{"compound": "Ag2SnSTe2", "space_group": "Cmc21, no. 36", "method": "PBEsol", "bulk elastic modulus [GPa]": 48}
{"compound": "(11-20) Ca2BiS surface", "space_group": "R-3m, no. 166", "system": "thickness t = 4.0 Å", "method": "r2SCAN", "remark": "doubtful", "DOS within ~0.2 eV of E_F [states/eV per atom]": 0.087}
{"compound": "LiLa2FeO6", "space_group": "R-3, no. 148", "system": "neutral lanthanum-site vacancy, supercell size: 40 atoms", "method": "HSE06", "remark": "not the ground state; doubtful", "theoretical widest DOS gap near the Fermi level E_F [eV]": 1.401}
{"compound": "Sr2PdCuAs2", "space_group": "P-6m2, no. 187", "system": "strontium-site lanthanum, on 1 of 8 sublattice sites", "method": "HISS", "remark": "doubtful", "DOS within ~0.4 eV of E_F [states/eV per atom]": 0.113}
{"compound": "NaGeP", "space_group": "P3m1, no. 156", "system": "neutral interstitial krypton atom, relative to the pure elements, supercell of 72 atoms", "method": "r²SCAN+D3(BJ)-ATM", "formation enthalpy [eV]": 2.79}
{"compound": "(11-20) CsLi2BiBr6 surface", "space_group": "R-3, no. 148", "system": "thickness t = 6.9 Å", "method": "HISS", "EA [eV]": 3.35}
{"compound": "(010) BiSO3F surface", "space_group": "P21/m, no. 11", "system": "thickness t = 10.6 Å", "method": "HSE06", "remark": "doubtful: it includes the strain energy of another functional's geometry", "E_surf [J m-2]": 0.27}
{"compound": "Ni3AgAl4", "space_group": "P4/mmm", "system": "neutral Ni-on-Ag antisite, 32-atom cell", "method": "r2SCAN", "average nearest-neighbor outward relaxation at the defect site [angstrom]": -0.072, "maximum atomic displacement in the host lattice [angstrom]": 0.132}
{"compound": "TlIn3Sc4O8", "space_group": "Pm, no. 6", "method": "HSE06", "V/N [Å³ per atom]": 17.4}
{"compound": "Te2As2S", "space_group": "C2/m, no. 12", "method": "PET-OMAD-S+D3(BJ) (machine-learned potential)", "bulk elastic modulus [GPa]": 57}
{"compound": "Hf2TaS4Se2", "space_group": "P-1, no. 2", "method": "HSE06+D3(BJ)", "DOS within ~0.4 eV of E_F [states/eV per atom]": 0.220}
{"compound": "Zr3O", "space_group": "P6322", "system": "(11-20) surface, 8.4 Å film", "method": "r2SCAN", "E_surf [J m-2]": 2.33}
{"compound": "CoPt2Pd2", "space_group": "I4/mmm", "system": "(110) surface, 7.6 Å film", "method": "HSE06", "workfunction [eV]": 5.06}
{"compound": "LaH2Cl", "system": "neutral chlorine-site vacancy in a sheet, supercell size: 72 atoms", "method": "PBEsol", "remark": "doubtful", "EA [eV]": 3.82}
{"compound": "(11-20) PdAuBi6 surface", "space_group": "R-3, no. 148", "system": "thickness t = 3.5 Å", "method": "r2SCAN", "remark": "doubtful", "DOS within ~0.2 eV of E_F [states/eV per atom]": 0.651}
{"compound": "Cu2ZnSnS4", "space_group": "P-42c", "system": "neutral Sn vacancy, 32-atom cell, from the pure elements", "method": "SevenNet-l3i5 (machine-learned potential)", "formation enthalpy [eV]": 3.30}